First-principles data

the first intermediate in the aqueous cleavage of the Si-N bond of SiF3-N(SiH3)2 (a cluster model of silicon nitride) by HF2⁻, 2 further explicit waters, etchant at 1 mol/L, associative path; at this point: adduct by B3LYP-D4/C-PCM → Si(central)–N(leaving) bond length 1.733 Å
c-[C(O)CCH2CHCHCHCHCH]* + O* → c-[C(O)CCH2CHCHCCHCH]* + OH* on Rh(100) by RPBE//rev-vdW-DF2 (remark: a lower path, on which other bonds change too, may exist) → activation energy Ea (reference: reactants adsorbed separately) 1.34 eV
Zn2SiO4 in non-crystalline form, reaction Zn-O + H2 → Zn-H + H-O of one molecule with one Zn-O bond, one 3.36 Å bond, chosen for its low-lying saddle point, between the attacked Zn (bonded to 3 O) and the leaving O (bonded to 1 Si and 2 Zn, at 65°, 113° and 139° to the bond) by r²SCAN+rVV10 (remark: barely checked against measurements; a learned potential made the glass; other bonds change too; probably about 0.2 eV too low, to judge by coupled cluster on molecules; the search is unsure in glasses with a metal; reducing the cations instead may be far more favourable; the attacked bond doesn't fully break; a higher saddle may lie on the way) → Ea (from the molecule's lowest state next to the bond) 0.28 eV
S solute at the Σ9(114)[1-10] STGB in bcc W, area per solute atom of 0.85 nm² by DFT-PBEsol (remark: only its sign in r2SCAN was checked against measurements) → free-surface minus interface segregation energy per solute atom (Rice-Wang, negative = embrittling), with the solute at its as-cleaved surface site -1.55 eV
initially bare Si(111), with adatoms and rest atoms (2×2), then modified (added H: 2.6 per nm²), recoil ejection of SiH from the surface, individual trajectory after a 8.937 eV surface-normal kick toward the vacuum on SiH as a whole, linked to the slab by 3 Si–Si bonds, its Si located 2.86 Å below the uppermost atom, 1.54 nm² cell at 0 K by r²SCAN molecular dynamics → surface-normal KE of SiH at 107.41 fs 0.32 eV
isolated slab with 6 metal-atom layers built from bulk P42/nmc ZrO2 in the (101) orientation, indexed with a = 3.6 Å, b = 3.6 Å, c = 5.2 Å, coverage of 2 H2O per 45 Å² on each surface by r²SCAN+rVV10 (remark: the same calculation in HSE06 missed its lab check; sensitive to the arrangement of H; the k-mesh can miss a band edge) → IP (bulk VBM, average of both sides) 6.98 eV
a free-standing (011) film of 12 cation layers cut from polar orthorhombic (Pca21) HfO2, polar axis c, with 1 × (OH⁻ added on the positive face and H⁺ added on the negative face) per 37 Å² cell by one-shot HSE06 on r²SCAN+rVV10 orbitals and geometries (remark: not checked against measurements; the bare film is only metastable; sensitive to the arrangement of H) → change in ionization potential relative to the bare film (from the bulk VBM, averaged over both surfaces) 0.40 eV
Ti2N (dititanium nitride) (space group P42/mnm), anti-rutile-type structure, in tension along [100], other stresses relaxed by RPBE (remark: not checked against measurements) → engineering strain corresponding to the ideal tensile strength 30 %
wurtzite GaN (space group P63mc), Al on Ga's site next to Sn on Ga's site, charge +1, atom: Al with 4 N at 1.87 to 1.91 Å, part of the defect by DFT-r2SCAN → QTAIM atomic charge of Al in the ground state 2.41 e
rutile TiO2 with 1 Be for Ti and 1 W for Ti in 16 formula units, lowest arrangement found, stress-free, space group P1 by r²SCAN+rVV10 (remark: not checked against measurements; the rutile cell is partly reconstructed; the rutile cell can't hold a distortion that may lower it) → max. O displacement from ideal site 0.28 Å
surface formed by adsorbing HBr on bare rutile GeO2(110) at an areal density of 8.4 nm⁻², 1.07 nm² supercell by r²SCAN+rVV10 (remark: a rebuilt layer, which a real surface needn't reach; sensitive to the slab's thickness) → mean net Bader charge before modification, lifted surface Ge atoms bonded to 3 added Br atoms 2.52 e, average Bader atomic charge after the modification, for lifted surface Ge bonded to 3 of the added Br 1.80 e
regular Si atom (as a self-trapping site) near the interface of La-doped HfO2/SiO2 on Si(001), 0.3 Å into amorphous HfO2 from interface 3 (the second SiO2/HfO2 interface), site bonded to 5 O by TASK (remark: one site in one model; shallow levels aren't counted; a lower state of another sort isn't counted) → equilibrium charge state for any Fermi level position in the Si gap 0.00 e
α-cristobalite SiO2(101) with 4.9 single Si-OH groups per nm², etch step (*O)3Si(OH) + HF(g) + NH3(g) → (*O)3SiF + H2O(g) + NH3(g) (HF replacing OH, with NH3 as the proton's relay), 1.63 nm² supercell by r²SCAN+rVV10 (remark: the saddle covers only a later part of the step) → change in zero-point energy from the separated reactants to the transition state 0.21 eV
the reactant complex of the gas-phase ligand exchange TaH3Cp2 + Zn(C2H5)2 → TaH2(C2H5)Cp2 + ZnH(C2H5), singlet by ωB97X-D3(BJ) → Zn–H distance (bond formed in the reaction) 1.94 Å, MBO of the Zn–H bond that forms in the reaction 0.21
V_O defect in amorphous In-W oxide, In/W = 5/1, avg. over sites by DD-PBE0 (remark: a learned potential made the glass; not checked against measurements; single trapped electrons weren't searched, and may be lower in hybrids; leaves out sites that trap nothing; at some sites another trap is over 1 eV lower) → transition level ε(0/+2) measured down from the CBM 0.31 eV, EC − ε(+2/0) after any downhill hop in each charge state 0.14 eV, +2/0 charge transition level below the conduction-band edge, without any site change between charge states 0.61 eV
amorphous oxide with a metal composition of In:Ga:Zn = 5:1:6, O atom (bonded to 2 In and 1 Ga; to 2 In and 2 Ga without the defect; 3.04 Å from the defect) at interstitial H (charge +1; as a hydroxyl; nearest metals In at 2.6 Å, In at 2.7 Å, In at 2.7 Å, Zn at 2.9 Å and Ga at 2.9 Å) by DFT-r2SCAN (remark: such values missed their lab check; a learned potential made the glass; includes a lasting rearrangement of the glass) → ¹⁷O NMR quadrupolar coupling parameter C_Q 3.58 MHz, EFG asymmetry parameter η 0.71